wurtzite ZnS with 33.3% Mg on the cation sublattice, relaxed lattice parameters and positions (zero stress), one Zn32Mg16S48 SQS, no configurational averaging / r2SCAN+rVV10 (remark: not checked against measurements) / a 3.864 Å / lattice parameter c 6.305 Å
amorphous phase of In-Ga-Zn-O with 1:4:1 cation stoichiometry, Ga atom (bonded to 4 O and 1 H; to 5 O without the defect; 1.90 Å from the defect) at an O vacancy holding two H (charge +2; as one H on metal and a hydroxyl; the missing O was bonded to 2 Ga and 1 Zn; nearest metals Ga at 1.8 Å, Ga at 1.9 Å, Zn at 2.6 Å, Ga at 2.9 Å and Ga at 3.7 Å) / HSE06 on r2SCAN geometries (remark: such values missed their lab check; a learned potential made the glass) / C_Q(⁷¹Ga) 25.3 MHz
Zn_4 cluster on the clean ZrN(100) surface, without surface reaction / RPBE (remark: the same calculation in r2SCAN+rVV10 missed its lab check; the program warned about an electronic state) / E_upright/heaped − E_flat -0.07 eV
bare W(110) surface, surface W atom (bonded to 10 W, and to C of the adsorbate; 0.1 Å above the adsorbate-free surface's top heavy atom; one of 2 alike) beside intact adsorbed hexafluorobutadiene, 0.88 nm⁻² coverage / RPBE ΔSCF on r2SCAN+rVV10 geometries (remark: its lab check passed, but had no case like this; at best metastable, as a reacted form is lower) / binding energy of the W 4f7/2 photoemission line (zero at the Fermi level, calibrated using one measured line) 31.03 eV / W 4f7/2 chemical shift referenced to the substrate's own W 4f7/2 line -0.36 eV
amorphous phase of In-Ga-Zn-O with 2:3:1 cation stoichiometry, O atom (bonded to 2 In, 1 Ga and 1 Zn at 1.93 to 2.21 Å), melt-quench model no. 3, without defects / r2SCAN with semicore states (remark: such values missed their lab check; a learned potential made the glass) / NQCC C_Q for ¹⁷O 2.32 MHz
the reaction Ir(cod)(Cp)* → Ir(cyclo[CCHCHCHCH])(cod)* + H* on Ir(211) precovered with 7.7 NH per nm², 1.82 nm² cell, cod: 1,5-cyclooctadiene / r2SCAN+rVV10//rev-vdW-DF2 (remark: the same calculation in rev-vdW-DF2 missed its lab check on clean surfaces' barriers; an adsorbate's ring lies on the surface, and has nearly left its metal) / activation barrier relative to the adsorbed reactant 1.15 eV
Al [Fm-3m], tin atoms randomly occupying aluminum lattice sites, concentration of 12.0 per 100 host sites, no thermal vibrations, isotropic average / r2SCAN + Kubo-Greenwood on PBEsol geometries / ρ0 3.9 micro-ohm cm / ratio of residual resistivity ρ0 to defect content 0.32 μΩ cm per % of sites
an intermediate of the gas-phase ligand exchange AlF3 + Ga(CH3)3 → Al(CH3)F2 + Ga(CH3)2F, singlet, with both the old and the new bonds / ωB97M-V//ωB97X-D3(BJ) (remark: not checked against measurements) / enthalpy at 298 K with respect to the infinitely separated reactants -116.8 kJ/mol
4H-SiC, Ti-for-Si substitution neighboring F in an interstitial position, lowest-energy configuration for each charge state / hybrid DFT (HSE06) (remark: its two charges lie on unlike sites or axes; not checked against measurements) / (+1/-1) charge transition level above the VBM at -1.5% hydrostatic volume change 1.241 eV / (+1/-1) charge transition level above the VBM at +1.5% hydrostatic volume change 1.263 eV / CTL (+1/-1) referenced to the valence band edge, -2% in-plane biaxial strain on (001) 1.241 eV / CTL (+1/-1) referenced to the valence band edge, +2% in-plane biaxial strain on (001) 1.073 eV / CTL (+1/-1) from the valence band edge at -1% strain, [100] uniaxial loading, most favourable orientation 1.198 eV / CTL (+1/-1) from the valence band edge at +1% strain, [100] uniaxial loading, most favourable orientation 1.200 eV
CF2 adsorbed on AlN(0001), with OH on three in four of the top Al atoms and H2O on the rest, coverage 1.00 per nm², intact / ωB97M-V//r2SCAN+rVV10 (remark: not checked against measurements; the slab has an unscreened polarization field; the surface is metastable, as it has a lower form; at best metastable, as a reacted form is lower in r2SCAN+rVV10) / Ead (negative values indicate attraction to the surface) -0.26 eV
reaction [TaO(OH)4(H2O)]⁻(aq) + C6H6O3(aq) ⇌ [TaO(C6H5O3)(OH)3]⁻(aq) + 2 H2O, ligand, in any protonation state: maltolate / DLPNO-CCSD(T)/CBS//B3LYP-D4 plus ωB97M-V/SMD solvation with no outer waters (remark: not checked against measurements, and ωB97M-V/SMD's mean absolute error on binding constants is 9.3 log units) / log10(Keq) at T = 25 °C 9.0
hydroxylated α-Al2O3(0001) surface with 15.3 bridging OH groups per nm², C atom (in C6H14O3V; bonded to H, O and 2 C; one of 2 alike) of the adsorbed product of the step O-H* + VO(OiPr)3 → O-VO(OiPr)2* + iPrOH, 0.73 nm⁻² coverage / r2SCAN on r2SCAN+rVV10 geometries (remark: the product may have lower forms) / net Bader charge of the carbon atom in the ground state 0.53 e / net Bader charge of the core-ionized carbon atom, core-hole charge included -0.54 e / gain in QTAIM electron population of the adsorbate due to the core hole (exaggerates the charge transfer) 0.15